DFT results

Q: What does r2SCAN+rVV10 give for Sr6N2Te3 (I4/mmm)?
A: The principal EFG component Vzz at the N site is -0.077 ×10²¹ V/m², the η of the EFG at N is 0.00, the abs(CQ) for N is 0.038 MHz and the maximum nitrogen nuclear quadrupole resonance (NQR) frequency is 0.029 MHz.

Task: estimate the r2SCAN result for AlOF (aluminum oxyfluoride) (Pnma, #62).
Answer: me*[001] 0.46 m_e, electron effective mass along the b axis 0.47 m_e and conduction-band effective mass along a 0.47 m_e

Q: What does r2SCAN give for Mg3WRh4 (I4/mmm, #139)?
A: The 5d-projected electron count per W site in the occupied bands is 4.8, the W 5d-band center vs. EF (occupied states) is -3.86 eV, the 4d-projected electron count per Rh site in the occupied bands is 8.6 and the Rh 4d-band center vs. EF (occupied states) is -3.01 eV.

Task: estimate the HSE06 result for Fe(CO3)(O2) (P1).
Answer: magnitude of the largest Fe magnetic moment within atomic spheres 3.95 μ_B and magnitude of the largest O magnetic moment within atomic spheres 0.41 μ_B

Q: What does r2SCAN+rVV10 give for C12H28Br12Cu6N4Pb (R-3, #148)?
A: The bulk modulus is 23 GPa.

Q: What does r2SCAN give for YIrF7 (P21/c, #14)?
A: The largest spin magnetic moment in an atom-centered sphere is 0.50 μ_B and the energy of the most stable non-altermagnetic spin configuration with respect to the most stable altermagnetic one is -2.1 meV per magnetic atom.

Q: What does r2SCAN give for SrMgIn2Ga2 (P-3m1)?
A: The average volume of strontium atoms by Bader partitioning is 20.9 Å³, the average volume of magnesium atoms by Bader partitioning is 8.3 Å³, the average volume of indium atoms by Bader partitioning is 31.0 Å³ and the average volume of gallium atoms by Bader partitioning is 27.6 Å³.

Q: What does r2SCAN give for Hf3ZnGa3 (C2/m, #12)?
A: The Hf 5d partial density of states at the Fermi level per eV per Hf atom is 0.73, the Zn 3d partial density of states at the Fermi level per eV per Zn atom is 0.018, the Ga 4s partial density of states at the Fermi level per eV per Ga atom is 0.009 and the Ga 4p partial density of states at the Fermi level per eV per Ga atom is 0.13.